Simulation summary

r2SCAN meta-GGA predicts that an O atom (bonded to 2 Ga and 1 Zn at 1.85 to 1.92 Å) in low-density amorphous InGaZnO4 (5.24 g/cm³) (defect-free, quenched sample 7) (remark: such values missed their lab check; a learned potential made the glass) has an electric quadrupole coupling constant C_Q of the O-17 nucleus of 4.74 MHz and a η (EFG) of 0.42.